Simulation summary

Task: estimate the HSE06 hybrid DFT result for TaNb3Ni4Ga4 (P-43m).
Answer: highest Gamma-point phonon wavenumber of the calculated cell 277.6 cm⁻¹ and enthalpy of mixing ΔH_mix from the F4̄3m end members TaNiGa and NbNiGa -0.187 meV per atom

Task: estimate the MACE-MPA-0+D3(BJ) (machine-learned potential) result for SbSeI (C2/m).
Answer: highest Gamma-point phonon wavenumber of the calculated cell 214.1 cm⁻¹

Q: What does r2SCAN meta-GGA give for BaSrCu₄O₄ (I4̄m2)?
A: The highest Gamma-point phonon wavenumber of the calculated cell is 601.4 cm⁻¹ and the enthalpy of mixing ΔH_mix from the I41/amd end members BaCu₂O₂ and SrCu₂O₂ is 8.587 meV per atom.

Task: estimate the r2SCAN meta-GGA result for HfTiRh₂As₂ (P4̄m2).
Answer: highest Gamma-point phonon wavenumber of the calculated cell 268.6 cm⁻¹ and enthalpy of mixing ΔH_mix from the F4̄3m end members TiRhAs and HfRhAs 8.297 meV per atom

Task: estimate the B3LYP result for RuGa₃ (P4₂/mnm).
Answer: highest Gamma-point phonon wavenumber of the calculated cell 295.0 cm⁻¹

Q: What does HSE06+D3 give for ordered SiSe₀.₅S₁.₅ (P2₁)?
A: The highest Gamma-point phonon wavenumber of the calculated cell is 609.1 cm⁻¹ and the enthalpy of mixing ΔH_mix from the P21/c end members SiS₂ and SiSe₂ is 4.257 meV per atom.

Q: What does PET-OMAD-S (machine-learned potential) give for ZrTiTa₂Nb₄Ge₄ (I4mm)?
A: The highest Gamma-point phonon wavenumber of the calculated cell is 295.3 cm⁻¹ and the enthalpy of mixing ΔH_mix from the P4mm end members TiTaNb₂Ge₂ and ZrTaNb₂Ge₂ is 5.250 meV per atom.

Q: What does HSE06 hybrid DFT give for In₃GaAsP₃ (Pm)?
A: The highest Gamma-point phonon wavenumber of the calculated cell is 351.1 cm⁻¹ and the enthalpy of mixing ΔH_mix from the Pmm2 end members In₃GaP₄ and In₃GaAs₄ is 4.282 meV per atom.

Q: What does HSE06 hybrid DFT give for Ru₃As₂P₁₀ (P1)?
A: The highest Gamma-point phonon wavenumber of the calculated cell is 531.1 cm⁻¹ and the enthalpy of mixing ΔH_mix from the P1̄ end members RuP₄ and RuAs₄ is 19.33 meV per atom.

Q: What does GGA-PBEsol give for Cs₂KMoBr₃F₃ (Fmm2)?
A: The highest Gamma-point phonon wavenumber of the calculated cell is 471.1 cm⁻¹.

Task: estimate the r2SCAN meta-GGA result for ordered Ta₀.₅Nb₀.₅As (Pc).
Answer: highest Gamma-point phonon wavenumber of the calculated cell 287.0 cm⁻¹ and enthalpy of mixing ΔH_mix from the I41md end members TaAs and NbAs -1.725 meV per atom

Task: estimate the r2SCAN meta-GGA result for Ag₂HgSiSe₄ (Pmn2₁).
Answer: highest Gamma-point phonon wavenumber of the calculated cell 417.1 cm⁻¹